First-principles data

PBEsol gives cation-ordered wurtzite Zn₃WN₄ (-1.2% equibiaxial strain in (100)) a longest W–X distance (X = first-shell neighbor) of 1.883 Å and an εzz (z normal to the (100) plane) of 1.158 %.

PBE predicts that orthorhombic tantalum tungsten carbide (Ta₅WC₆) (Cmmm, #65) (-1.5% uniaxial deformation along [001]) has a longest W–X distance (X = first-shell neighbor) of 2.241 Å and a mean strain normal to the load axis of 0.177 %.

rVV10 predicts that WMo3O12 (Pm) (+0.5% biaxial strain in the (001) plane) has a longest W–X distance (X = first-shell neighbor) of 2.136 Å and an εzz (z normal to the (001) plane) of -0.744 %.

r2SCAN predicts that orthorhombic hafnium tungsten oxide (HfWO₄) (Cmmm, #65) (-0.5% equibiaxial strain in (001)) has a longest W–X distance (X = first-shell neighbor) of 2.052 Å and an εzz (z normal to the (001) plane) of 0.629 %.

r2SCAN gives ZnCdW2O8 (P2) (+0.8% uniaxial strain along [100]) a longest W–X distance (X = first-shell neighbor) of 2.102 Å and a mean strain normal to the load axis of -0.276 %.

PBEsol predicts that gamma-WO₃ (-1.6% equibiaxial strain in (001)) has a longest W–X distance (X = first-shell neighbor) of 2.129 Å and an εzz (z normal to the (001) plane) of 0.628 %.

PBE+D3(BJ) gives monoclinic tantalum tungsten selenide (TaWSe₄) (C2/m, #12) (+1.5% equibiaxial strain in (100)) a longest W–X distance (X = first-shell neighbor) of 2.561 Å and an εzz (z normal to the (100) plane) of -0.468 %.

PBEsol gives orthorhombic TiW₆ intermetallic (Fmmm, #69) (+1.2% equibiaxial strain in (001)) a longest W–X distance (X = first-shell neighbor) of 2.768 Å and an εzz (z normal to the (001) plane) of -1.001 %.

PBEsol predicts that orthorhombic tungsten titanium oxide (WTiO₄) (Cmmm, #65) has a longest W–X distance (X = first-shell neighbor) of 2.019 Å.

PBEsol predicts that orthorhombic WAg intermetallic (Cmmm, #65) has a longest W–X distance (X = first-shell neighbor) of 3.269 Å.

rev-vdW-DF2 gives monoclinic ZrWMo₂Se₂Te₆ (Pm, #6) (P = 4 GPa) a longest W–X distance (X = first-shell neighbor) of 2.812 Å and a volume change of -8.080 %.

PBEsol gives WMo4C5 (Amm2) (-0.8% biaxial strain in the (001) plane) a longest W–X distance (X = first-shell neighbor) of 2.174 Å and an εzz (z normal to the (001) plane) of 0.496 %.

PBEsol predicts that monoclinic tungsten molybdenum nitride (WMo₅N₆) (C2/m, #12) (+1% uniaxial deformation along [010]) has a longest W–X distance (X = first-shell neighbor) of 2.153 Å and a mean strain normal to the load axis of -0.250 %.

PBEsol gives monoclinic Na₆SiWO₈ (P2, #3) (-0.5% equibiaxial strain in (100)) a longest W–X distance (X = first-shell neighbor) of 1.878 Å and an εzz (z normal to the (100) plane) of 0.258 %.

PBEsol gives orthorhombic NbW₂Mo₂ intermetallic (Fmm2, #42) (+1.5% equibiaxial strain in (001)) a longest W–X distance (X = first-shell neighbor) of 3.212 Å and an εzz (z normal to the (001) plane) of -1.354 %.

PBE gives monoclinic ZrWGa₆ intermetallic (C2/m, #12) (+1% equibiaxial strain in (010)) a longest W–X distance (X = first-shell neighbor) of 2.957 Å and an εzz (z normal to the (010) plane) of -0.784 %.

PBEsol predicts that orthorhombic WMo₂ intermetallic (Fmmm, #69) (+2% uniaxial deformation along [001]) has a longest W–X distance (X = first-shell neighbor) of 2.757 Å and a mean strain normal to the load axis of -0.592 %.

rev-vdW-DF2 predicts that orthorhombic tungsten molybdenum telluride (WMo₃Te₈) (Imm2, #44) (-2.4% uniaxial deformation along [010]) has a longest W–X distance (X = first-shell neighbor) of 2.734 Å and a mean strain normal to the load axis of 0.227 %.

PBE+D3(BJ) predicts that monoclinic WMoS₂Se₂ (Pm, #6) (-1.5% equibiaxial strain in (001)) has a longest W–X distance (X = first-shell neighbor) of 2.526 Å and an εzz (z normal to the (001) plane) of 0.821 %.

rev-vdW-DF2 gives WMoSTe3 (Imm2) a longest W–X distance (X = first-shell neighbor) of 2.733 Å.

PBE gives monoclinic tungsten molybdenum carbide (WMo₆C₇) (Cm, #8) (-1% equibiaxial strain in (100)) a longest W–X distance (X = first-shell neighbor) of 2.206 Å and an εzz (z normal to the (100) plane) of 0.518 %.

PBEsol gives Sr2ZnWO6 (P21/c) (-1.5% uniaxial strain along [010]) a longest W–X distance (X = first-shell neighbor) of 1.927 Å and a mean strain normal to the load axis of 0.461 %.

r2SCAN predicts that orthorhombic tungsten titanium silicide (WTiSi₂) (Pmc2₁, #26) (+0.75% uniaxial deformation along [010]) has a longest W–X distance (X = first-shell neighbor) of 2.609 Å and a mean strain normal to the load axis of -0.222 %.

PBE gives W2GeSi3 (Imma) (at 6 GPa) a longest W–X distance (X = first-shell neighbor) of 2.693 Å and a volume change of -2.711 %.